DFT results

HSE06-D3(BJ)//r²SCAN+rVV10 predicts that the etch step *Hf + *OH + HCl(g) + H2O(g) → *Hf-Cl + H2O(g) + H2O(g) (HCl turning OH into H2O, with H2O as the proton's relay) on hydroxyl-terminated monoclinic-phase HfO2(001) carrying 7.6 bridging OH groups per nm² (1.06 nm² slab cell) (remark: not checked against measurements) has a ΔE_r from isolated reactants to desorbed products of 0.11 eV, a reaction energy from the separated reactants to the separated products, at the best site found of -0.06 eV and an energy of reaction from the isolated reactants to the adsorbed products, without desorption of -1.79 eV. optB88-vdW//rev-vdW-DF2 predicts that c-[C(CH2CH2)CHCHCHCHCH]* + O* → c-[C(CHCH2)CHCHCHCHCH]* + OH* on Ru(10-15) (remark: not checked against measurements) has a surface reaction energy ΔE, each adsorbate in its own cell of -0.28 eV. r²SCAN on r²SCAN+rVV10 geometries gives the reaction Si-Si + HF → Si-F + H-Si of one molecule with one Si-Si bond in amorphous Si44O66 cell representing SiOₓ at x = 1.5 (attack at Si bearing 2 O and 2 Si, leaving Si bearing 2 O and 2 Si at 101°, 111° and 122° to the reacting bond, one 2.33 Å bond chosen for low transition-state energy) (remark: the same calculation in r2SCAN+rVV10 missed its lab check on reaction energies; the glass is a bond-switching model) a product-state energy with the free molecule plus empty glass as the zero of energy (negative = more stable) of -0.82 eV. HSE06-D3(BJ)//r²SCAN+rVV10 gives the reaction C4H7O2* + H* → C3H8 + CO2* at a full inhibitor layer of butanoic acid (bound by nPrCOOH + OH* → C4H7O2* + H2O; 3.4 per nm²) on amorphous SiO2 surface bearing 4.1 OH groups per nm² (in-plane cell area 1.45 nm²) (remark: r2SCAN+rVV10 missed its lab check on layers' densities and losses; one patch of a glass that a learned potential made; the slab has a lower form) a ΔE_rxn to the separated products of 1.92 eV. r²SCAN+rVV10//rev-vdW-DF2 gives the surface reaction IrCl(CO)3(ads) + AlI3(ads) → Ir(CO)3(ads) + AlClI3(ads) on Al/Ir-terminated IrAl(110) (remark: this method puts whole depositions too far uphill; a bond is so stretched that an adsorbate may be little more than its pieces) a surface reaction energy ΔE, each adsorbate in its own cell of -0.91 eV. RPBE//rev-vdW-DF2 predicts that the HF* + O* -> OH* + F* step on the Rh(211) slab (remark: not checked against measurements) has a surface reaction energy ΔE, each adsorbate in its own cell of -0.66 eV. optB88-vdW//r²SCAN+rVV10 predicts that the reaction [C2H5O]* + HfCl4 → Cl* + [C2H5O]HfCl3* at a full inhibitor layer of ethanol (bound by EtOH + OH* → C2H5O* + H2O; 4.5 per nm²) on hydroxylated monoclinic ZrO2(-111), with 4.5 bridging OH per nm² (1.33 nm² cell) (remark: not checked against measurements; other bonds change too; the separated products may be too high) has an overall energy change of reaction from isolated reactants to isolated products of -0.19 eV. r²SCAN+rVV10//rev-vdW-DF2 predicts that *Si2H6 → *SiH3SiH2 + *H on N(CH3)2*-precovered Mo(110), 4.5 N(CH3)2* nm⁻² (slab cell with a surface area of 1.12 nm²) (remark: not checked against measurements; it may split as it lands; the layer rearranges into a higher form than its reference, and a lower one may exist; an adsorbed state may be short-lived) has a surface reaction energy ΔE, each adsorbate in its own cell of -2.16 eV. rev-vdW-DF2 gives the reaction Al(MeCp)I2* → Al(MeCp)I* + I* on Al/Sc-terminated Al3Sc(111) (remark: this method puts whole depositions too far uphill; an adsorbate has partly split) a surface reaction energy ΔE, each adsorbate in its own cell of -0.13 eV. RPBE//r²SCAN+rVV10 gives the reaction Mg(C5H5)2(g) + H* → MgC5H5* + C5H6(g) (exchange with a surface group; the molecule's C atom bonds to the surface group's H atom, and the rest of the molecule stays on the surface) at a surface Ga atom on hydrogen-covered Al0.25Ga0.75N(0001) (H on 3 of every 4 surface atoms, 1.04 nm² slab cell) (remark: not checked against measurements; one random arrangement of the alloy; other bonds change too) a reaction energy after desorption of the gaseous product, relative to the separated reactants of 1.26 eV, an energy of reaction from isolated reactants to adsorbed products, before any product desorbs of 1.21 eV and an energy cost of desorbing the gaseous product from the surface of 0.05 eV. rev-vdW-DF2 predicts that the reaction MoNI* → MoN* + I* on Mo/N-terminated β-Mo2N(001) (remark: this method puts whole depositions too far uphill) has a surface reaction energy ΔE, each adsorbate in its own cell of 0.11 eV. optB88-vdW//rev-vdW-DF2 predicts that MoBr4(ads) → MoBr3(ads) + Br(ads) on Si-terminated tetragonal MoSi2(112) (remark: this method puts whole depositions too far uphill) has a surface reaction energy ΔE, each adsorbate in its own cell of -1.90 eV. r²SCAN+rVV10//rev-vdW-DF2 gives the elementary step NH* + O* → OH* + N* on CoSi2(111) with Si termination (remark: not checked against measurements; the surface itself rearranges) a surface reaction energy ΔE, each adsorbate in its own cell of 0.15 eV. rev-vdW-DF2 gives the elementary step AlH3* + CuI* → AlH3I* + Cu* on Al-terminated θ-CuAl2(001) (remark: this method puts whole depositions too far uphill; the surface itself rearranges) a surface reaction energy ΔE, each adsorbate in its own cell of 0.13 eV. r²SCAN+rVV10//rev-vdW-DF2 gives SiCH2CHCH2* dissociation to CH2CHCH2* and Si* on NiSi(111) with mixed Ni/Si termination (remark: not checked against measurements; a pose that displaces a surface atom is lower) a surface reaction energy ΔE, each adsorbate in its own cell of -0.93 eV. RPBE//rev-vdW-DF2 gives the reaction Ir(MeCp)(cod)* + H* → Ir(cod)* + MeCpH* on Ir(111) (MeCpH: 1-methylcyclopentadiene, cod: 1,5-cyclooctadiene) (remark: this method puts whole depositions too far uphill) a surface reaction energy ΔE, each adsorbate in its own cell of -1.72 eV. rev-vdW-DF2//r²SCAN+rVV10 predicts that the reaction C6H13S* → C6H13* + S* at a full inhibitor layer of hexanethiol (bound by HexSH → C6H13S* + ½ H2; 6.1 per nm²) on clean Cu(111) (in-plane cell area 1.48 nm²) (remark: r2SCAN+rVV10 missed its lab check on layers' densities and losses; the products may lie far above their lowest places) has an energy change of reaction, with the products still adsorbed of 1.31 eV. RPBE//rev-vdW-DF2 predicts that the reaction Al(CH3)F2* → AlF2* + CH3* on Al-terminated γ-TiAl(110) (remark: this method puts whole depositions too far uphill) has a surface reaction energy ΔE, each adsorbate in its own cell of 0.50 eV. r²SCAN+rVV10 predicts that the etch step *InF + HCl(g) → *InF-Cl + H (on 1 O) (HCl splitting its H-Cl bond) on fluorinated bixbyite In2O3(111) surface with 3.4 bridging F/nm² (at a site with one In that starts bonded to O at 2.15, O at 2.16, O at 2.20, O at 2.25, O at 2.27 and F at 2.28 Å, 1.78 nm² cell) (remark: not checked against measurements; other bonds change too; the product isn't quite the equation's) has a product energy minus the sum of the isolated reactant energies of -1.47 eV. HSE06-D3(BJ)//r²SCAN+rVV10 with a ωB97M-V cluster correction gives the etch step (*Ge)2(*GeH)SiH + H(g) → (*Ge)2SiH2 + *GeH• (H• breaking the Si-Ge dimer bond, from the Si side; Ge in place of three of the site's Si neighbours) on Si(100) 2×1 with both atoms of every dimer bearing one H (1.18 nm² slab cell) (remark: not checked against measurements) a reaction energy with the separated reactants as the zero of energy of -1.49 eV. HSE06-D3(BJ)//r²SCAN+rVV10 gives the reaction [C2H3O2]* + Hf(NMe2)4 → NMe2* + [C2H3O2]Hf(NMe2)3* (Hf(NMe2)4 = tetrakis(dimethylamido)hafnium) at a full inhibitor layer of acetic acid (bound by AcOH + OH* → C2H3O2* + H2O; 5.4 per nm²), less one molecule per cell, on amorphous Al2O3 surface bearing 7.2 OH groups per nm² (in-plane cell area 1.11 nm²) (remark: not checked against measurements; in the adsorbed product the ligand only bridges to the surface; one patch of a glass that a learned potential made; the reference layer relaxed to a lower form; the slab has a lower form) an energy change of reaction from isolated reactants to adsorbed products of -0.63 eV. optB88-vdW//rev-vdW-DF2 predicts that C6H6* + O* → cyclo[CCHCHCHCHCH]* + OH* on the W(110) surface (remark: not checked against measurements) has a surface reaction energy ΔE, each adsorbate in its own cell of 1.23 eV. RPBE//rev-vdW-DF2 gives the reaction Ti(CH3CH(CH3)O)2* → Ti(CH3CH(CH3)O)(CH3C(CH3)O)* + H* on N/Ti-terminated TiN(100) (remark: this method puts whole depositions too far uphill) a surface reaction energy ΔE, each adsorbate in its own cell of 1.38 eV. rev-vdW-DF2 gives the surface step TaF5* + H* ⟶ TaF4* + HF* on Al3Ta(110) terminated by Al (remark: this method puts whole depositions too far uphill) a surface reaction energy ΔE, each adsorbate in its own cell of 1.20 eV.